{"formula": "Eu2AlH7", "sg": "C2/c, #15", "xc": "r2SCAN+U", "Curie temp. [K]": 17, "mean-field critical temperature [K]": 24, "Weiss temperature [K]": 23, "magnon energy bandwidth [meV]": 3.0, "magnon stiffness [meV Å²]": 5.3, "exchange stiffness [pJ/m]": 0.27}
{"formula": "TiCrGaC", "sg": "P-6m2, #187", "xc": "r2SCAN", "Curie temp. [K]": 358, "magnon energy bandwidth [meV]": 401}
{"formula": "τ-boride Ni21B6Sb2", "xc": "r2SCAN", "Curie temp. [K]": 85, "mean-field critical temperature [K]": 103, "Weiss temperature [K]": 103, "magnon stiffness [meV Å²]": 406, "exchange stiffness [pJ/m]": 0.76}
{"formula": "Ag4InF8", "sg": "R-3m, #166", "xc": "r2SCAN", "Curie temp. [K]": 55, "magnon stiffness [meV Å²]": 140, "exchange stiffness [pJ/m]": 0.25}
{"formula": "Ti3Mn2Fe", "sg": "P4/mmm, #123", "xc": "r2SCAN", "Curie temp. [K]": 787, "mean-field critical temperature [K]": 984, "Weiss temperature [K]": 983, "magnon energy bandwidth [meV]": 489}
{"formula": "Co2ZnIn", "sg": "Pmmm", "xc": "r2SCAN", "Curie temp. [K]": 356, "mean-field critical temperature [K]": 538, "Weiss temperature [K]": 538, "magnon energy bandwidth [meV]": 347}
{"formula": "YbCo4P12", "sg": "Im-3", "xc": "r2SCAN", "Curie temp. [K]": 47, "mean-field critical temperature [K]": 54, "Weiss temperature [K]": 54, "magnon energy bandwidth [meV]": 163}
{"formula": "Ni4In", "sg": "I4/m, #87", "xc": "r2SCAN", "Curie temp. [K]": 145}
{"formula": "EuZn13", "sg": "Fm-3c, #226", "measured": "Curie-Weiss temperature 18 K (NaZn13 type)", "xc": "r2SCAN+U", "Curie temp. [K]": 4.7, "mean-field critical temperature [K]": 5.6, "Weiss temperature [K]": 5.6, "magnon energy bandwidth [meV]": 0.84}
{"formula": "Nb4FeP", "sg": "P4/mcc, #124", "xc": "r2SCAN", "Curie temp. [K]": 248, "mean-field critical temperature [K]": 322, "Weiss temperature [K]": 322, "magnon energy bandwidth [meV]": 225}
{"formula": "Ti3CrIr2", "sg": "P4/mmm, #123", "xc": "r2SCAN", "Curie temp. [K]": 377}
{"formula": "Fr2KCdF6", "sg": "Fm-3m, #225", "xc": "r2SCAN", "Curie temp. [K]": 49, "magnon stiffness [meV Å²]": 429, "exchange stiffness [pJ/m]": 0.84}